Computed values

TeSe5 [C2]
functional: LAK
remark: doubtful: it includes the strain energy of another functional's geometry
ΔH_mix from the P3121 end members Te and Se: 3.363 meV atom⁻¹